| compound | space group | case | functional | Mn-O distance (in the most stable configuration found) [Å] |
|---|---|---|---|---|
| Mo | Im-3m | Mn-O pair (Mn on Mo's site and interstitial O), 108-site supercell | r²SCAN | 1.88 |